Simulation summary

Q: What does PET-MAD-S 1.6 (machine-learned potential) give for HgZnS2 (Pna21) (+1% biaxial strain in the (001) plane) (remark: without LO-TO splitting)?
A: The highest optical phonon frequency at Γ is 314 cm⁻¹.

Q: What does PET-OMat-S (machine-learned potential) give for Mg2AuN (R-3m)?
A: The arithmetic mean of the Voigt and Reuss shear moduli is 37.91 GPa, the VRH-averaged elastic modulus E is 98.50 GPa, the elastic modulus C11 is 152.8 GPa, the elastic modulus C12 is 38.91 GPa, the elastic modulus C13 is 56.57 GPa and the elastic modulus C33 is 126.3 GPa.

Q: What does DFT-PBEsol give for Sc4Ru3In (P4/mmm)?
A: The room-temperature resistivity is 13.5 uOhm cm.

Q: What does r2SCAN+rVV10 give for NiFe2Mn2 (I4mm) (uniaxial strain ε = -0.5% along [001])?
A: The net magnetic moment μ is 2.82 Bohr magnetons per atom.

Q: What does AM05 give for NiAg (R-3m)?
A: The formation energy per atom is 0.21 eV atom⁻¹.

Q: What does vdW-DF3-opt1 give for Al2Ga3P4As (R3m) (remark: doubtful: it includes the strain energy of another functional's geometry)?
A: The formation energy per atom is -0.47 eV atom⁻¹.

Q: What does DFT-HSE06 give for IrAu3 (Pm-3m) (on the lattice of IrPd3) (remark: doubtful)?
A: The DOS near EF (about ±0.2 eV) is 0.541 states/eV per atom.

Q: What does optB88-vdW give for Nb4Pt (C2/m) (remark: doubtful: it includes the strain energy of another functional's geometry)?
A: The formation energy per atom is -0.23 eV atom⁻¹.

Task: estimate the DFT-r2SCAN result for SnCuY3S7 (P63) (under biaxial strain of +1% in the (0001) plane).
Answer: a 9.834 Å, unit-cell parameter c 6.183 Å, density ρ 4.319 g/cm³, average distance from each atom to its closest neighbor 2.419 Å, shortest Cu–X distance (X in the first shell) 2.219 Å and distance from copper to the furthest atom in its first coordination sphere 2.219 Å
Experimentally, unstrained SnCuY3S7 (hexagonal, P63) has a = 9.67 Å and a density of 4.468 g/cm³ (X-ray density).

Q: What does DFT-PBEsol give for V2TiCN2 (Cm)?
A: The DOS near EF (about ±0.2 eV) is 0.732 states/eV per atom, the arithmetic mean of the Voigt and Reuss shear moduli is 193.0 GPa, the VRH-averaged elastic modulus E is 478.9 GPa, the direction-averaged Drude plasma frequency is 2.750 eV, the direction-averaged ρλ is 12.91 10⁻¹⁶ Ω m² and the isotropic Poisson ratio (VRH) is 0.240.

Task: estimate the HISS+SOC result for ZnMg2Ba3 (P4/mmm).
Answer: DOS near EF (about ±0.2 eV) 0.698 states/eV per atom

Q: What does PBEsol+SOC give for ReRbCl6 (R-3) (under biaxial strain of -1% in the (10-10) plane)?
A: The net magnetic moment μ is 0.23 Bohr magnetons per atom.

Q: What does DFT (LDA) give for Li2GeN2 (I4/mmm)?
A: The hole effective mass (harmonic mean over directions) is 1.073 m₀.

Task: estimate the SevenNet-0 (machine-learned potential) result for Zn3Ti4 (P6/mmm) (remark: without LO-TO splitting).
Answer: highest optical phonon frequency at Γ 299 cm⁻¹

Q: What does optPBE-vdW give for NbO (P4/nmm)?
A: The DOS near EF (about ±0.2 eV) is 0.759 states/eV per atom and the average Fermi velocity is 3.209 10⁵ m/s.

Task: estimate the B1WC result for Zr4Rh4Bi3Sb (P-43m) (remark: doubtful: it includes the strain energy of another functional's geometry).
Answer: ΔH_mix relative to ZrRhSb (F-43m) and ZrRhBi (F-43m) 1.444 meV/atom

Task: estimate the r2SCAN+SOC result for Sc2PBi (P63/mmc).
Answer: theoretical band gap 0.00 eV

Q: What does DFT-r2SCAN give for In2ScLaN4 (C2/m)?
A: The electron effective mass m* is 0.23 m₀.

Q: What does r2SCAN+D3(BJ) give for V4Se4Br3Cl (Cm)?
A: The formation energy per atom is -1.20 eV atom⁻¹.

Q: What does rVV10 give for SnPb3Cl4I4 (P1) (remark: doubtful: it relaxed to a cell whose proportions differ from the given one's by over 8%)?
A: The longitudinal wave speed cL in a polycrystal is 2.320 km/s, the transverse sound velocity vt of the polycrystalline aggregate is 1.015 km/s and the Debye temperature from elastic wave velocities is 103.6 K.

Task: estimate the WC result for GaLaGe (P6/mmm).
Answer: theoretical band gap 0.00 eV

Task: estimate the PBEsol+D3 result for ordered Ge0.5Si2.5N4 (F-43m) (uniaxial strain ε = +1.6% along [111]).
Answer: theoretical direct gap Eg,dir 3.254 eV

Q: What does DFT-PBEsol give for VNb3P4 (P3m1) (keeping the Hf3VP4 lattice)?
A: The lowest zone-center optical phonon frequency (negative if imaginary) is 104.1 cm⁻¹.

Task: estimate the optPBE-vdW result for HgNaRbF6 (P312) (remark: doubtful: a missing or small moment may come from starting with too little spin, or none).
Answer: DOS near EF (about ±0.2 eV) 1.218 states/eV per atom